Calculated properties

According to MACE-MPA-0 (machine-learned potential), AgCuY2Sr2O8 (No. 38) has a volume of 13.6 Å³/atom.